Computed values

At the r2SCAN+rVV10 level, the band of the antisymmetric C-H stretch of CH3 bonded to N (the higher in wavenumber of 2 such; 6 modes per cell) at the reacting site after the step Hf-O-H* + Zr(NMe2)4 → Hf-O-Zr(NMe2)3* + HNMe2 (earlier: HfCl4 binds at O-H and loses Cl as HCl, then H2O replaces the grafted group's Cl with OH, releasing HCl (three times)) on α-cristobalite SiO2(101) with 4.9 single silanols per nm² (1.6 nm² cell) (remark: not checked against measurements; the product may have lower forms) shows an infrared intensity (per cell, field normal to the surface) of 24 km/mol. According to DFT (PBEsol), the band of the bend of SiH bonded to three Si (8 modes per cell) beside the reacting site before the step SnCl4(g) → SnCl3* + Cl* (at two bonded surface atoms (bare Si and bare Si)) on Si(110) slab with H atoms on the remaining surface sites (in-plane cell area of 1.3 nm²) (remark: not checked against measurements) has an infrared intensity (per cell, field normal to the surface) of 3.4 km/mol. According to DFT (PBEsol), the band of the Mo-O stretch of OH bonded to Hf and Mo (one mode per cell) at the reacting site after the step O-MoF5* + H2O → O-MoF4(OH)* + HF (earlier: MoF6 binds at O-H and loses F as HF) on hydroxylated monoclinic HfO2(-111) with terminal and bridging OH densities of 2.3 and 2.3 nm⁻² respectively (in-plane cell area of 1.3 nm²) (remark: not checked against measurements; other bonds also changed, which the equation doesn't show; the product may have lower forms; rough, from few k-points) has an infrared intensity (per cell, summed over both in-plane directions) of 110 km/mol. At the r2SCAN+rVV10 level, the band of the antisymmetric N-H stretch of weakly hydrogen-bonded NH2 bonded to Hf and Si (one mode per cell) at the reacting site after the step N-H* + HfCl4 → N-HfCl3* + HCl on a-Si3N4 surface model with NH2 and NH terminations (areal densities of 4.3 and 4.3 nm⁻², respectively) (in-plane cell area of 1.2 nm²) (remark: not checked against measurements; one small patch, and a learned potential made the glass; the product may have lower forms) shows an infrared intensity (per cell, field normal to the surface) of 7.1 km/mol.